Computed values

RuLi3O4 (P2/c, monoclinic)
functional: r²SCAN
E_hull: 0.0 meV per atom
atomisation energy per atom: 4.61 eV per atom
ρ: 4.35 g/cc